Relaxed structures from a DFT study of interstitial Pd at the perfect screw dislocation in Ge (Fd-3m)

They can include metastable forms and reference structures, such as a clean host or a free molecule. Learned potentials proposed many of the starting structures, and made any amorphous part.

The defect in the dipole's cell (Ge576Pd), relaxed in r2SCAN:
577
Lattice="21.2816 -19.7002 2.0054 20.7081 19.7002 -2.014 0 0 16.0607" pbc="T T T"
Ge 30.179 10.241 -0.966
Ge 13.864 9.393 -0.769
Ge 13.864 6.927 -0.685
Ge 27.844 9.471 -0.739
Ge 16.18 10.237 -0.62
Ge 23.177 10.288 -0.561
Ge 16.171 12.706 -0.607
Ge 25.487 13.593 -0.597
Ge 18.555 6.15 -0.502
Ge 25.532 6.189 -0.534
Ge 20.871 6.989 -0.478
Ge 20.858 9.448 -0.534
Ge 23.167 12.75 -0.517
Ge 18.493 13.528 -0.501
Ge 18.454 15.987 -0.369
Ge 23.245 2.889 -0.301
Ge 18.59 3.69 -0.345
Ge 20.766 16.828 -0.323
Ge 27.941 -0.419 0.039
Ge 16.452 0.385 -0.034
Ge 23.319 0.433 -0.038
Ge 30.236 0.39 -0.004
Ge 40.721 0.386 0.043
Ge 20.687 19.283 -0.045
Ge 14.194 -0.471 0.05
Ge 38.397 -0.46 0.079
Ge 5.837 0.472 0.097
Ge 14.117 -2.936 0.378
Ge 5.717 2.922 0.379
Ge 28.036 -2.859 0.476
Ge 36.059 3.586 0.478
Ge 8.05 3.677 0.627
Ge 11.837 -3.875 0.677
Ge 8.049 6.158 0.72
Ge 30.448 -6.972 0.808
Ge 11.827 -6.296 0.765
Ge 33.834 2.493 0.835
Ge 31.371 6.929 0.927
Ge 32.807 -3.788 1.049
Ge 10.359 9.443 0.969
Ge 31.364 9.403 0.983
Ge 9.476 -6.993 1.106
Ge 32.793 -6.23 1.075
Ge 10.363 6.971 1.066
Ge 12.687 10.247 1.187
Ge 29.033 3.763 1.325
Ge 29.026 6.207 1.25
Ge 26.679 10.293 1.306
Ge 14.974 13.621 1.332
Ge 7.065 -2.774 1.448
Ge 34.961 -2.573 1.392
Ge 12.757 2.805 1.395
Ge 15.052 6.119 1.368
Ge 17.358 9.425 1.403
Ge 24.353 9.471 1.43
Ge 26.675 12.761 1.358
Ge 15.075 3.655 1.536
Ge 22.047 6.17 1.539
Ge 17.369 6.961 1.472
Ge 24.363 7.01 1.476
Ge 19.679 10.255 1.466
Ge 19.664 12.714 1.499
Ge 21.98 13.552 1.509
Ge 4.749 -3.639 1.567
Ge 26.735 2.903 1.622
Ge 21.945 16.009 1.648
Ge 10.759 -0.565 1.679
Ge 19.769 2.861 1.698
Ge 22.077 3.709 1.686
Pd 34.293 -0.028 1.786
Ge 17.546 -0.452 2.035
Ge 24.467 -0.401 2.02
Ge 31.708 -0.389 2.003
Ge 36.897 0.31 2.024
Ge 2.271 0.44 1.997
Ge 12.976 0.376 1.964
Ge 19.848 0.405 1.985
Ge 26.761 0.447 1.972
Ge 6.978 -0.339 2.123
Ge 20.016 -16.857 2.311
Ge 22.328 -15.997 2.314
Ge 22.244 -3.699 2.296
Ge 17.597 -2.911 2.276
Ge 24.558 -2.855 2.332
Ge 22.312 -13.537 2.444
Ge 19.954 -7.006 2.439
Ge 22.27 -6.16 2.439
Ge 15.288 -3.757 2.387
Ge 37.227 2.768 2.424
Ge 4.545 3.744 2.391
Ge 17.648 -12.785 2.504
Ge 24.629 -12.694 2.51
Ge 17.643 -10.318 2.547
Ge 24.626 -10.234 2.536
Ge 19.962 -9.469 2.49
Ge 15.3 -6.217 2.532
Ge 15.326 -13.637 2.618
Ge 26.94 -6.933 2.584
Ge 29.24 -3.661 2.568
Ge 10.627 -2.89 2.622
Ge 26.943 -9.388 2.662
Ge 29.269 -6.125 2.75
Ge 12.985 -9.508 2.762
Ge 12.987 -7.053 2.758
Ge 31.536 -2.789 2.829
Ge 9.205 3.012 2.758
Ge 32.55 3.655 2.81
Ge 32.545 6.122 2.889
Ge 9.108 0.601 3.049
Ge 30.18 10.254 3.045
Ge 33.965 -6.981 3.143
Ge 11.552 6.129 3.143
Ge 8.301 -6.132 3.18
Ge 13.863 9.423 3.232
Ge 8.318 -3.655 3.292
Ge 30.198 3.046 3.331
Ge 11.557 3.655 3.301
Ge 13.874 6.953 3.326
Ge 27.859 7.001 3.307
Ge 27.849 9.467 3.284
Ge 36.205 -3.569 3.394
Ge 16.176 10.275 3.368
Ge 23.175 10.28 3.448
Ge 16.154 12.754 3.363
Ge 25.484 13.581 3.401
Ge 18.549 6.139 3.503
Ge 25.534 6.193 3.481
Ge 20.867 6.982 3.529
Ge 20.855 9.442 3.473
Ge 23.165 12.741 3.489
Ge 18.487 13.542 3.502
Ge 38.556 -2.86 3.645
Ge 3.542 -2.835 3.631
Ge 30.177 0.64 3.649
Ge 16.269 2.823 3.604
Ge 25.558 3.733 3.621
Ge 18.454 16.001 3.627
Ge 23.25 2.89 3.716
Ge 18.581 3.677 3.661
Ge 20.767 16.836 3.684
Ge 38.421 -0.401 3.872
Ge 3.377 -0.391 3.984
Ge 21.024 -0.42 4.016
Ge 27.961 -0.372 4.025
Ge 16.314 0.376 3.985
Ge 23.316 0.435 3.992
Ge 40.765 0.412 3.979
Ge 20.675 19.289 3.962
Ge 13.994 -0.487 4.098
Ge 5.637 0.46 4.068
Ge 33.958 0.482 4.166
Ge 23.519 -16.806 4.288
Ge 18.767 -3.731 4.299
Ge 21.074 -2.877 4.27
Ge 18.832 -16.049 4.357
Ge 18.79 -6.19 4.44
Ge 25.753 -3.653 4.403
Ge 14.114 -2.937 4.391
Ge 5.717 2.924 4.392
Ge 18.82 -13.584 4.488
Ge 25.812 -13.497 4.519
Ge 21.14 -12.732 4.463
Ge 21.136 -10.268 4.499
Ge 23.456 -9.424 4.53
Ge 16.476 -7.03 4.527
Ge 23.45 -6.96 4.472
Ge 28.082 -2.815 4.506
Ge 36.058 3.659 4.495
Ge 16.48 -9.491 4.57
Ge 25.772 -6.118 4.556
Ge 14.167 -12.789 4.674
Ge 28.135 -12.672 4.682
Ge 14.165 -10.332 4.723
Ge 28.137 -10.209 4.686
Ge 11.781 -3.688 4.652
Ge 7.996 3.866 4.677
Ge 8.006 6.288 4.747
Ge 30.465 -6.93 4.82
Ge 11.782 -6.169 4.763
Ge 33.694 2.901 4.793
Ge 30.467 -9.404 4.921
Ge 32.768 -3.554 5.013
Ge 31.349 6.968 4.96
Ge 31.356 9.43 5.004
Ge 10.364 9.453 4.977
Ge 9.469 -6.976 5.126
Ge 32.777 -6.066 5.064
Ge 10.36 6.988 5.069
Ge 12.681 10.28 5.18
Ge 31.852 0.278 5.29
Ge 29.022 6.196 5.31
Ge 26.664 10.311 5.312
Ge 7.075 -2.816 5.426
Ge 12.768 2.766 5.439
Ge 29.022 3.736 5.427
Ge 15.052 6.103 5.374
Ge 17.356 9.427 5.394
Ge 24.347 9.472 5.444
Ge 26.658 12.769 5.372
Ge 15.004 13.53 5.383
Ge 35.108 -2.816 5.479
Ge 22.039 6.174 5.55
Ge 17.368 6.958 5.474
Ge 24.355 7.012 5.488
Ge 19.68 10.255 5.473
Ge 19.667 12.717 5.501
Ge 21.988 13.556 5.516
Ge 4.755 -3.659 5.563
Ge 15.085 3.633 5.552
Ge 9.074 0.554 5.688
Ge 19.761 2.865 5.708
Ge 26.71 2.924 5.654
Ge 22.069 3.715 5.695
Ge 21.957 16.016 5.653
Ge 17.547 -0.454 5.995
Ge 6.859 -0.387 5.981
Ge 24.483 -0.39 6.038
Ge 35.213 -0.387 6.022
Ge 2.276 0.437 6.047
Ge 19.832 0.408 5.966
Ge 37.48 0.41 6.04
Ge 26.784 0.472 5.985
Ge 12.857 0.33 6.125
Ge 20.045 -16.839 6.307
Ge 22.353 -15.993 6.321
Ge 22.247 -3.691 6.312
Ge 17.59 -2.909 6.28
Ge 15.286 -3.757 6.404
Ge 24.56 -2.841 6.354
Ge 37.29 2.845 6.414
Ge 4.546 3.738 6.403
Ge 22.328 -13.533 6.455
Ge 17.659 -12.753 6.522
Ge 24.644 -12.69 6.524
Ge 19.969 -9.454 6.508
Ge 19.958 -6.994 6.458
Ge 15.302 -6.215 6.539
Ge 22.274 -6.15 6.457
Ge 17.651 -10.293 6.563
Ge 24.636 -10.23 6.55
Ge 26.955 -6.943 6.604
Ge 29.273 -3.643 6.64
Ge 9.205 2.88 6.623
Ge 15.335 -13.581 6.651
Ge 12.98 -9.492 6.749
Ge 26.963 -9.41 6.673
Ge 12.98 -7.032 6.722
Ge 29.282 -6.118 6.774
Ge 10.627 -3.02 6.784
Ge 32.482 3.71 6.877
Ge 32.513 6.169 6.929
Ge 33.953 -6.94 7.135
Ge 31.634 -2.966 7.098
Ge 10.727 -0.608 7.064
Ge 11.53 6.119 7.145
Ge 30.172 10.263 7.068
Ge 8.28 -6.129 7.203
Ge 13.862 9.398 7.218
Ge 8.276 -3.658 7.339
Ge 11.516 3.645 7.282
Ge 13.864 6.931 7.319
Ge 27.822 7.064 7.306
Ge 27.831 9.506 7.291
Ge 16.187 10.215 7.387
Ge 16.189 12.67 7.39
Ge 25.487 13.59 7.429
Ge 36.273 -3.711 7.485
Ge 31.829 -0.568 7.546
Ge 30.171 2.913 7.457
Ge 18.553 6.158 7.519
Ge 25.519 6.204 7.497
Ge 20.872 6.991 7.547
Ge 20.855 9.452 7.49
Ge 23.177 10.29 7.465
Ge 23.162 12.753 7.508
Ge 18.502 13.515 7.52
Ge 3.565 -2.839 7.633
Ge 16.288 2.831 7.628
Ge 25.535 3.745 7.649
Ge 38.59 -2.891 7.672
Ge 23.228 2.898 7.732
Ge 18.591 3.696 7.679
Ge 18.482 15.973 7.652
Ge 20.789 16.824 7.7
Ge 3.514 -0.391 8.002
Ge 20.971 -0.417 8.02
Ge 38.591 -0.444 8.004
Ge 16.456 0.385 7.991
Ge 23.264 0.44 7.984
Ge 40.857 0.414 8.036
Ge 20.743 19.277 7.98
Ge 14.196 -0.469 8.077
Ge 27.839 -0.392 8.08
Ge 34.008 0.393 8.062
Ge 5.835 0.467 8.116
Ge 23.52 -16.806 8.31
Ge 18.757 -3.723 8.312
Ge 21.063 -2.873 8.282
Ge 18.884 -16.006 8.355
Ge 25.739 -3.667 8.419
Ge 14.118 -2.933 8.406
Ge 5.717 2.916 8.407
Ge 18.849 -13.552 8.498
Ge 25.813 -13.503 8.542
Ge 21.162 -12.714 8.473
Ge 21.147 -10.258 8.511
Ge 23.463 -9.419 8.543
Ge 16.467 -7.024 8.545
Ge 23.449 -6.961 8.487
Ge 18.781 -6.182 8.455
Ge 29.994 0.631 8.506
Ge 36.096 3.656 8.487
Ge 16.476 -9.483 8.588
Ge 25.768 -6.127 8.569
Ge 28.056 -2.825 8.551
Ge 14.148 -12.757 8.699
Ge 28.126 -12.666 8.748
Ge 14.148 -10.292 8.74
Ge 28.128 -10.212 8.732
Ge 11.838 -3.871 8.706
Ge 33.782 2.812 8.683
Ge 8.049 3.667 8.654
Ge 8.046 6.146 8.748
Ge 30.465 -6.967 8.847
Ge 11.828 -6.291 8.795
Ge 30.463 -9.434 8.94
Ge 31.342 7.003 8.994
Ge 10.359 9.415 8.996
Ge 31.357 9.456 9.033
Ge 9.473 -6.978 9.137
Ge 10.36 6.95 9.093
Ge 32.798 -6.197 9.151
Ge 32.823 -3.739 9.184
Ge 12.699 10.178 9.201
Ge 28.988 6.308 9.298
Ge 26.673 10.306 9.346
Ge 12.755 2.805 9.422
Ge 28.979 3.892 9.405
Ge 15.05 6.119 9.384
Ge 17.356 9.423 9.433
Ge 26.67 12.77 9.394
Ge 15.029 13.444 9.393
Ge 35.139 -2.933 9.524
Ge 7.062 -2.782 9.479
Ge 17.369 6.96 9.5
Ge 24.358 7.019 9.513
Ge 24.348 9.479 9.465
Ge 19.678 10.251 9.496
Ge 19.663 12.709 9.533
Ge 21.979 13.549 9.542
Ge 4.743 -3.641 9.594
Ge 15.074 3.655 9.558
Ge 22.041 6.177 9.572
Ge 10.757 -0.564 9.709
Ge 19.763 2.87 9.731
Ge 26.709 2.925 9.662
Ge 22.071 3.717 9.723
Ge 21.942 16.006 9.689
Ge 35.175 -0.494 9.945
Ge 24.37 -0.395 10.045
Ge 2.309 0.437 10.027
Ge 12.976 0.376 9.992
Ge 19.838 0.414 10.021
Ge 37.437 0.386 10.045
Ge 26.627 0.459 9.994
Ge 17.54 -0.446 10.069
Ge 6.964 -0.346 10.154
Ge 20.056 -16.834 10.322
Ge 22.357 -15.981 10.338
Ge 22.233 -3.697 10.324
Ge 17.595 -2.904 10.306
Ge 15.289 -3.75 10.417
Ge 24.537 -2.844 10.362
Ge 37.29 2.83 10.423
Ge 4.546 3.735 10.422
Ge 22.328 -13.524 10.472
Ge 17.669 -12.752 10.532
Ge 24.641 -12.687 10.539
Ge 19.971 -9.456 10.519
Ge 19.955 -6.997 10.469
Ge 22.268 -6.155 10.469
Ge 15.349 -13.584 10.647
Ge 17.654 -10.294 10.576
Ge 24.634 -10.227 10.566
Ge 26.95 -6.93 10.62
Ge 15.303 -6.206 10.564
Ge 26.95 -9.386 10.694
Ge 29.294 -3.661 10.654
Ge 10.626 -2.89 10.653
Ge 12.988 -9.487 10.8
Ge 12.99 -7.038 10.791
Ge 29.285 -6.133 10.79
Ge 9.199 3.004 10.789
Ge 32.561 3.664 10.809
Ge 32.553 6.126 10.908
Ge 30.031 0.661 11.022
Ge 9.098 0.595 11.08
Ge 30.184 10.254 11.107
Ge 33.993 -7.078 11.165
Ge 8.302 -6.134 11.221
Ge 31.639 -2.951 11.161
Ge 11.549 6.115 11.175
Ge 8.316 -3.656 11.328
Ge 30.204 3.054 11.33
Ge 11.552 3.645 11.333
Ge 13.874 9.381 11.264
Ge 27.843 9.491 11.335
Ge 13.878 6.923 11.355
Ge 27.846 7.035 11.37
Ge 16.185 10.231 11.43
Ge 25.481 13.58 11.441
Ge 36.322 -3.817 11.492
Ge 18.544 6.145 11.54
Ge 25.528 6.203 11.521
Ge 20.85 9.443 11.51
Ge 23.17 10.282 11.485
Ge 16.175 12.694 11.453
Ge 23.161 12.742 11.527
Ge 16.264 2.831 11.637
Ge 20.863 6.984 11.565
Ge 18.494 13.521 11.551
Ge 38.607 -2.918 11.689
Ge 3.54 -2.84 11.668
Ge 18.577 3.682 11.697
Ge 25.554 3.744 11.666
Ge 18.459 15.978 11.7
Ge 20.766 16.827 11.736
Ge 23.246 2.897 11.756
Ge 34.027 0.374 11.936
Ge 31.819 -0.629 11.993
Ge 38.606 -0.461 11.998
Ge 3.37 -0.397 12.036
Ge 27.951 -0.336 11.959
Ge 16.314 0.382 12.022
Ge 23.293 0.443 12.043
Ge 40.885 0.399 12.04
Ge 13.994 -0.484 12.132
Ge 21.008 -0.415 12.06
Ge 5.631 0.452 12.112
Ge 20.672 19.276 12.065
Ge 23.525 -16.811 12.319
Ge 18.762 -3.728 12.33
Ge 21.065 -2.873 12.3
Ge 18.887 -16.021 12.372
Ge 25.742 -3.647 12.422
Ge 14.115 -2.934 12.424
Ge 5.71 2.917 12.428
Ge 18.845 -13.563 12.514
Ge 25.808 -13.509 12.549
Ge 21.158 -12.718 12.492
Ge 21.143 -10.259 12.528
Ge 23.449 -6.957 12.499
Ge 18.79 -6.187 12.471
Ge 28.06 -2.789 12.522
Ge 36.096 3.63 12.5
Ge 16.484 -9.485 12.601
Ge 23.461 -9.419 12.559
Ge 16.476 -7.026 12.559
Ge 25.768 -6.115 12.581
Ge 14.174 -12.779 12.704
Ge 28.128 -12.695 12.711
Ge 28.125 -10.24 12.715
Ge 11.781 -3.685 12.685
Ge 33.794 2.758 12.673
Ge 7.99 3.855 12.712
Ge 14.17 -10.326 12.755
Ge 11.783 -6.166 12.8
Ge 7.999 6.275 12.78
Ge 30.457 -7.004 12.857
Ge 30.453 -9.46 12.95
Ge 31.39 6.894 13.016
Ge 10.359 9.427 13.015
Ge 32.816 -6.325 13.139
Ge 32.83 -3.91 13.133
Ge 10.353 6.968 13.105
Ge 31.375 9.381 13.051
Ge 9.471 -6.973 13.174
Ge 12.698 10.186 13.235
Ge 29.048 6.162 13.328
Ge 15.049 6.104 13.419
Ge 26.662 10.312 13.362
Ge 26.658 12.77 13.414
Ge 14.989 13.525 13.447
Ge 35.137 -3.055 13.476
Ge 7.073 -2.817 13.462
Ge 12.765 2.766 13.474
Ge 29.075 3.694 13.455
Ge 17.368 6.952 13.523
Ge 24.353 7.012 13.529
Ge 17.358 9.416 13.457
Ge 24.345 9.472 13.481
Ge 19.68 10.251 13.515
Ge 4.753 -3.659 13.604
Ge 15.08 3.634 13.591
Ge 22.037 6.174 13.587
Ge 19.669 12.711 13.552
Ge 21.987 13.554 13.558
Ge 35.264 -0.619 13.741
Ge 9.072 0.552 13.725
Ge 19.759 2.865 13.744
Ge 26.743 2.917 13.678
Ge 22.068 3.715 13.734
Ge 21.955 16.014 13.702
Ge 17.547 -0.451 14.036
Ge 6.857 -0.388 14.023
Ge 19.834 0.409 14.014
Ge 26.845 0.469 13.996
Ge 24.522 -0.387 14.058
Ge 37.46 0.343 14.052
Ge 2.271 0.43 14.115
Ge 12.855 0.33 14.16
Ge 20.052 -16.85 14.343
Ge 22.241 -3.691 14.337
Ge 17.59 -2.908 14.314
Ge 22.355 -15.998 14.354
Ge 15.285 -3.759 14.438
Ge 24.55 -2.841 14.374
Ge 37.263 2.788 14.445
Ge 4.537 3.734 14.438
Ge 22.327 -13.54 14.488
Ge 17.663 -12.762 14.549
Ge 19.969 -9.457 14.538
Ge 19.957 -6.997 14.488
Ge 22.272 -6.152 14.484
Ge 31.632 -0.715 14.46
Ge 24.641 -12.7 14.555
Ge 17.652 -10.3 14.592
Ge 24.627 -10.243 14.58
Ge 26.934 -6.973 14.623
Ge 15.302 -6.219 14.572
Ge 29.24 -3.705 14.623
Ge 15.347 -13.606 14.667
Ge 26.951 -9.434 14.7
Ge 9.203 2.879 14.658
Ge 12.983 -9.502 14.783
Ge 12.98 -7.039 14.756
Ge 29.256 -6.166 14.79
Ge 10.628 -3.019 14.817
Ge 32.642 3.437 14.931
Ge 31.6 -3.089 15.037
Ge 32.577 5.984 14.955
Ge 10.727 -0.609 15.098
Ge 33.987 -7.071 15.202
Ge 8.279 -6.127 15.242
Ge 11.529 6.12 15.186
Ge 11.514 3.645 15.319
Ge 27.849 7.017 15.337
Ge 8.277 -3.656 15.375
Ge 30.271 2.805 15.428
Ge 33.761 -0.098 15.529
Ge 36.214 -3.701 15.597
Ge 38.541 -2.897 15.719
Ge 3.562 -2.838 15.673
Ge 16.286 2.832 15.665
Ge 25.555 3.729 15.673
Ge 3.517 -0.391 16.055
Ge 21.006 -0.42 16.057
Ge 18.76 -3.727 16.343
Ge 21.069 -2.877 16.314
Ge 23.508 -16.811 16.352
Ge 18.861 -16.041 16.391
Ge 25.722 -3.683 16.428
Ge 18.834 -13.581 16.528
Ge 21.147 -12.732 16.504
Ge 21.137 -10.273 16.542
Ge 23.441 -6.972 16.515
Ge 18.781 -6.19 16.486
Ge 25.807 -13.507 16.575
Ge 16.473 -9.501 16.618
Ge 23.454 -9.431 16.573
Ge 16.465 -7.037 16.576
Ge 25.759 -6.141 16.589
Ge 14.155 -12.799 16.72
Ge 28.121 -12.671 16.779
Ge 14.146 -10.324 16.767
Ge 28.121 -10.218 16.762
Ge 30.455 -9.437 16.969
